HISS gives Ga_Hf defect near the interface between amorphous HfO2 and the amorphous InGaZn4O7 beneath it (site in the amorphous HfO2 film, 6.1 Å off interface 1, CN = 7 (O)) (remark: one site in one model; a metastable level in HSE06; includes a wider rearrangement of the stack; the same calculation in HSE06 missed its lab check) a Fermi level above the amorphous InGaZn4O7 VBM at which charge states +1 and 0 have equal formation energy of 2.62 eV. hybrid DFT (HSE06) gives an O vacancy near the interface of amorphous Al2O3 on amorphous InGaZn4O7 (2.6 Å into the amorphous InGaZn4O7 from interface 2, at a site bonded to 3 In) (remark: one site in one model; a metastable level; the glass itself may hold the carrier; not converged with the cell's size; a lower structure may be missing; this method missed its lab check) a Fermi level above the amorphous InGaZn4O7 VBM at which charge states +2 and +1 have equal formation energy of 2.40 eV, a CTL (+2/+1) depth below the a-InGaZn4O7 CBM of 0.07 eV, a Fermi level above the amorphous Al2O3 VBM at which charge states +2 and +1 have equal formation energy of 2.57 eV and a CTL (+2/+1) depth below the a-Al2O3 CBM of 2.86 eV.